TlAgScCl6 [#5] by r²SCAN+rVV10 -> average volume of thallium atoms by Bader partitioning 31.1 Å3, average volume of silver atoms by Bader partitioning 17.1 Å3, average volume of scandium atoms by Bader partitioning 9.7 Å3, average volume of chlorine atoms by Bader partitioning 31.6 Å3
SrGa2I4 [#12] by r²SCAN+rVV10 -> mean atomic volume 40 Å³/atom
V3Cr5 [#123] by r2SCAN meta-GGA -> mean atomic volume 13 Å³/atom
Ti2InC [#166] by r2SCAN meta-GGA -> unscreened Drude plasma energy 3.67 eV, smallest principal Drude plasma energy ħω_p 2.14 eV, lowest plasmon energy 15.10 eV, solar absorptance at zero transmittance 47 %, luminous transmittance of a 10 nm thick film 21 %, width of the hyperbolic frequency range 0.00 eV
Ta4BC2 [Cmcm] by r2SCAN meta-GGA -> real part of the dielectric constant at a wavelength of 633 nm -1.6, dielectric loss factor ε″ at 633 nm wavelength 26
Co2FeGa [#123] by r2SCAN meta-GGA -> Co–Fe nearest-neighbor distance 2.45 Å, Co–Ga nearest-neighbor distance 2.50 Å
Rb3Ag2HP4O14 [P-1] by r2SCAN meta-GGA -> P 3p PDOS per atom integrated over occupied states 1.1, P 3p-band center vs. VBM (occupied states) -5.66 eV, O 2p PDOS per atom integrated over occupied states 5.0, O 2p-band center vs. VBM (occupied states) -3.34 eV
PaNiRh2 [#123] by r2SCAN meta-GGA -> unscreened Drude plasma energy 4.69 eV, smallest principal Drude plasma energy ħω_p 4.40 eV, lowest plasmon energy 11.95 eV, solar absorptance at zero transmittance 50 %, luminous transmittance of a 10 nm thick film 22 %, width of the hyperbolic frequency range 0.00 eV